Rh(111) (clean surface), surface Rh atom (bonded to 9 Rh, and to Cl and W of the adsorbate; 0.1 Å above the adsorbate-free surface's top heavy atom; one of 2 alike) beside the adsorbed product of the step WCl5 → WCl4* + Cl*, coverage 1.01 × 10¹⁴ cm⁻² | r²SCAN ΔSCF on r²SCAN+rVV10 geometries (remark: its lab check passed, but had no case like this; the product may have lower forms) | Rh 3d5/2 BE (vs. EF, one-point calibration to experiment) 307.00 eV | XPS chemical shift of Rh 3d5/2 from the substrate component -0.22 eV | initial-state contribution to the Rh 3d5/2 core-level shift relative to the substrate peak -0.33 eV | Rh 3d5/2 XPS shift due to final-state effects, measured from the substrate's own peak 0.11 eV